hydroxylated (-111) face of monoclinic-phase HfO<sub>2</sub> bearing 2.3 terminal and 2.3 bridging OH groups per square nanometer, surface O atom (bonded to 2 Hf, and to Zr of the adsorbate; 0.7 Å below the adsorbate-free surface's top heavy atom) beside the adsorbed product of the step O-H* + O-Zr(C5H5)(NMe2)2* → (O)2Zr(C5H5)(NMe2)* + HNMe2 (earlier: ZrCp(NMe2)3 binds at O-H and loses NMe2 as HNMe2), at a coverage of 0.76/nm² by r2SCAN on r2SCAN+rVV10 geometries (remark: the product may have lower forms) → Q<sub>Bader</sub> of O (ground state) -1.28 e, final-state Bader charge of O, including the core-hole charge -0.79 e
bare a-Al<sub>2</sub>O<sub>3</sub>, surface O atom (bonded to 2 Al, and to Ga of the adsorbate; level with the adsorbate-free surface's top heavy atom) beside intact adsorbed GaMe3, at a coverage of 0.90/nm² by r2SCAN on r2SCAN+rVV10 geometries (remark: one small patch, and a learned potential made the glass; partly dissociated, with a bond stretched by over 18%; at best metastable, as a reacted form is lower) → Q<sub>Bader</sub> of O (ground state) -1.55 e, final-state Bader charge of O, including the core-hole charge -0.90 e